DFT results

Formula, System, Method, Remark, Result
bare W(110), "reaction SiH2(NEt2)2 → SiH2(NEt2)* + NEt2* (SiH2(NEt2)2 = bis(diethylamino)silane) at a full inhibitor layer of butanethiol (bound by BuSH → C4H9S* + ½ H2; 6.1 per nm²), 1.48 nm² cell, gas at 10 Pa", transition-state theory on r2SCAN+rVV10, "not checked against measurements; from a constrained structure, not a true saddle; the final products' energy is unknown; the inhibitors move aside, over an unknown barrier; with estimated vibrations", "log10 of the net turnover frequency in s⁻¹ at 150 °C, neglecting competing reactions -98.8; log10 of the net turnover frequency in s⁻¹ at 250 °C, neglecting competing reactions -80.5; log10 of the net turnover frequency in s⁻¹ at 350 °C, neglecting competing reactions -68.0"
amorphous SiO2 with 4.1 OH/nm², "reaction [C6H5O]* + MoCl5 → Cl* + [C6H5O]MoCl4 at a full inhibitor layer of phenol (bound by phenol + OH* → C6H5O* + H2O; 4.1 per nm²), 1.45 nm² supercell, gas pressure 10 Pa", transition-state theory on r2SCAN+rVV10, not checked against measurements; one patch of a glass that a learned potential made; the slab has a lower form; with estimated vibrations, Arrhenius activation energy of the reaction from the adsorbed state at 400 °C 2.64 eV; log10(ν / s⁻¹) of the reaction out of the adsorbed state at 400 °C 12.2; decadic logarithm of the rate coefficient in s⁻¹ for reaction out of the adsorbed state at 400 °C -7.6; log10 of the backward rate constant (s⁻¹) at 400 °C -0.6; log10 of the probability of reaction per gas-surface collision at 400 °C -20.0